With r2SCAN meta-GGA, we obtain for the (11-20) facet of CaLaPt4In2 in P-6m2 (film thickness 11.5 Å) an average nearest-neighbor distance of 2.786 Å, a geometric slab thickness excluding atomic radii of 9.282 Å and a minimum nearest-neighbour distance of 2.688 Å.
With r2SCAN meta-GGA, we obtain for the (110) facet of AuAg5 in P4/mmm (film thickness 8.1 Å) an average nearest-neighbor distance of 2.858 Å, a geometric slab thickness excluding atomic radii of 6.104 Å and a minimum nearest-neighbour distance of 2.845 Å.
With HSE06 hybrid DFT, we obtain for the (11-20) surface of CsAcS2 in R-3m (4.4 Å film) an average nearest-neighbor distance of 2.957 Å, a geometric slab thickness excluding atomic radii of 2.584 Å and a minimum nearest-neighbour distance of 2.790 Å.
With HSE06 hybrid DFT, we obtain for the (001) facet of lithium hexafluorostannate in P4_2/mnm (film thickness 9.2 Å) an average nearest-neighbor distance of 1.940 Å, a geometric slab thickness excluding atomic radii of 7.467 Å and a minimum nearest-neighbour distance of 1.858 Å.
Calculations on the (001) facet of Ti2NbPd8 in C2/m (film thickness 6.0 Å) with r2SCAN meta-GGA yield an average nearest-neighbor distance of 2.609 Å, a geometric slab thickness excluding atomic radii of 5.187 Å and a minimum nearest-neighbour distance of 2.551 Å.
Calculations on a (11-20)-cut slab of Mn3N (thickness ≈ 8 Å, Re substituted for the outermost Mn) with DFT (PBEsol) yield an average nearest-neighbor distance of 2.036 Å, a thickness excluding van der Waals radii of 6.753 Å and a d_NN between a substituted site and the rest of the film of 1.999 Å.
Calculations on the (101) facet of YHf4Ru5 in P4/mmm (film thickness 12.7 Å) with r2SCAN meta-GGA yield an average nearest-neighbor distance of 2.680 Å, a geometric slab thickness excluding atomic radii of 11.74 Å and a minimum nearest-neighbour distance of 2.537 Å.
Calculations on a (10-10)-cut slab of CaAg2In (~8 Å thick, indexed on the ordered crystal's axes, outermost Ag replaced by Cd) with DFT (PBEsol) yield an average nearest-neighbor distance of 2.908 Å, a thickness excluding van der Waals radii of 7.045 Å and a d_NN between a substituted site and the rest of the film of 2.955 Å.
With r2SCAN meta-GGA, we obtain for the (010) facet of ordered ZnGa1.5Al1.5 in Immm (film thickness 9.9 Å) an average nearest-neighbor distance of 2.800 Å, a geometric slab thickness excluding atomic radii of 8.412 Å and a minimum nearest-neighbour distance of 2.769 Å.
Calculations on the (001) facet of GaAl2PAs2 in Immm (film thickness 11.3 Å) with r2SCAN meta-GGA yield an average nearest-neighbor distance of 2.494 Å, a geometric slab thickness excluding atomic radii of 9.628 Å and a minimum nearest-neighbour distance of 2.356 Å.
With r²SCAN+D3(BJ), we obtain for a free-standing 2D crystal of MoReS4 in Cm (2L) an average nearest-neighbor distance of 2.371 Å, a thickness excluding van der Waals radii of 9.329 Å and an average layer spacing d_avg of 6.120 Å.
With r2SCAN meta-GGA, we obtain for the (100) facet of TaNbNi in Fddd (film thickness 7.5 Å) an average nearest-neighbor distance of 2.506 Å, a geometric slab thickness excluding atomic radii of 6.263 Å and a minimum nearest-neighbour distance of 2.416 Å.
Calculations on the (010) facet of Ti7Nb3 in C2/m (film thickness 9.2 Å) with DFT (PBEsol) yield an average nearest-neighbor distance of 2.650 Å, a geometric slab thickness excluding atomic radii of 6.804 Å and a minimum nearest-neighbour distance of 2.593 Å.
Calculations on the (110) facet of NbPdGa in I4mm (film thickness 12.3 Å) with r2SCAN meta-GGA yield an average nearest-neighbor distance of 2.624 Å, a geometric slab thickness excluding atomic radii of 10.74 Å and a minimum nearest-neighbour distance of 2.476 Å.
With r2SCAN meta-GGA, we obtain for the (110) surface of VAgAl2 in P4/mmm (9.7 Å film) an average nearest-neighbor distance of 2.684 Å, a geometric slab thickness excluding atomic radii of 7.980 Å and a minimum nearest-neighbour distance of 2.586 Å.
With DFT (PBEsol), we obtain for the (100) facet of HfMn4As2 in P4_2/mnm (film thickness 6.9 Å) (remark: doubtful) an average nearest-neighbor distance of 2.436 Å, a geometric slab thickness excluding atomic radii of 6.547 Å and a minimum nearest-neighbour distance of 2.357 Å.
Calculations on the (100) surface of Zr4Cu3 in I4/mmm (8.0 Å film) with r2SCAN meta-GGA yield an average nearest-neighbor distance of 2.697 Å, a geometric slab thickness excluding atomic radii of 6.373 Å and a minimum nearest-neighbour distance of 2.475 Å.
With HSE06+D3, we obtain for a free-standing 2D crystal of titanium dichloride in Fmm2 (thickness 1 layer) an average nearest-neighbor distance of 2.439 Å, a thickness excluding van der Waals radii of 3.153 Å and a lattice constant a of 3.223 Å.
With HSE06 hybrid DFT, we obtain for the (010) facet of Mg2HfO4 in C2/m (film thickness 8.2 Å) an average nearest-neighbor distance of 1.937 Å, a geometric slab thickness excluding atomic radii of 6.916 Å and a minimum nearest-neighbour distance of 1.875 Å.
With r2SCAN meta-GGA, we obtain for the (0001) facet of CrRh2 in P6_3/mmc (film thickness 6.4 Å) an average nearest-neighbor distance of 2.491 Å, a geometric slab thickness excluding atomic radii of 3.926 Å and a minimum nearest-neighbour distance of 2.491 Å.
Calculations on the (100) surface of ZrNbSb in Pnma (11.0 Å film) with r2SCAN meta-GGA yield an average nearest-neighbor distance of 2.808 Å, a geometric slab thickness excluding atomic radii of 9.604 Å and a minimum nearest-neighbour distance of 2.687 Å.
Calculations on a free-standing 2D crystal of Hf2PtSe3Te3 in Cm (thickness 1 layer) with HSE06+D3 yield an average nearest-neighbor distance of 2.632 Å, a thickness excluding van der Waals radii of 3.651 Å, a lattice constant a of 3.844 Å and a cell length b of 19.37 Å.
With r2SCAN meta-GGA, we obtain for the (110) facet of HfRu2Ge in Fm-3m (film thickness 4.4 Å) an average nearest-neighbor distance of 2.582 Å, a geometric slab thickness excluding atomic radii of 2.399 Å and a minimum nearest-neighbour distance of 2.572 Å.
With r²SCAN+D3(BJ), we obtain for a free-standing 2D crystal of MoVSe4 in Pm (thickness 1 layer) an average nearest-neighbor distance of 2.487 Å, a thickness excluding van der Waals radii of 3.290 Å, a lattice constant a of 3.310 Å and a cell length b of 5.743 Å.